{"compound": "orthorhombic Ta3Ir12Ge2(010) surface", "space_group": "C222", "method": "GGA-PBEsol", "surface energy σ [J/m^2]": 0.91}
{"compound": "MgZrTa2O8", "space_group": "C2/c", "method": "r²SCAN", "formation enthalpy [eV/atom]": -3.29}
{"compound": "cubic Li5AlF8", "space_group": "P4332", "method": "HSE", "theoretical smallest direct gap [eV]": 10.23}
{"compound": "Bi4Se2S", "space_group": "R-3m", "method": "r2SCAN+D4", "net magnetic moment μ [μ_B/atom]": 0.00}
{"compound": "monoclinic ErScNi", "space_group": "Pm", "method": "r²SCAN", "remark": "4f moments left out", "net magnetic moment μ [μ_B/atom]": 0.00}
{"compound": "Cs4RbBiNbO3", "space_group": "Pca21", "method": "r2SCAN+rVV10", "elongation of the Wulff shape": 1.16, "flatness of the Wulff construction": 1.01, "area fraction of the dominant facet family in the Wulff shape [%]": 28, "mean surface energy of the equilibrium morphology [J/m^2]": 0.22, "formation energy of a 5-nanometer particle [eV/atom]": -1.505, "Wulff shape sphericity Ψ": 0.93}
{"compound": "tetragonal TaAg6Al2", "space_group": "I4/mmm", "method": "r²SCAN", "formation enthalpy [eV/atom]": -0.09}
{"compound": "AcCuSe2", "space_group": "P21/c", "system": "elements: metals", "method": "r²SCAN", "remark": "another defect is cheaper", "lowest E_f (antisite pair) [eV]": 3.68}
{"compound": "NaPd6O8", "space_group": "Pm-3", "method": "r²SCAN", "mass density [g/cm3]": 7.40, "ΔE vs. competing phases [meV per atom]": 36, "cohesive energy (E_coh) [eV/atom]": 3.91, "DOS at the Fermi level [per eV per atom]": 0.52}
{"compound": "triclinic KAg23Ni7InF48", "space_group": "P1", "method": "r2SCAN+U", "formation enthalpy [eV/atom]": -1.64}
{"compound": "hexagonal ordered In0.5Al0.5Te", "space_group": "P63mc", "method": "the study of doping limits (r2SCAN+rVV10, against HSE06's band edges)", "p-type pinning level E_pin − E_VBM [eV]": -0.52, "n-type Fermi-level pinning position below the conduction band edge [eV]": 0.07}
{"compound": "trigonal Tl3Si26", "space_group": "P3m1", "method": "r2SCAN+rVV10", "net magnetic moment μ [μ_B/atom]": 0.00}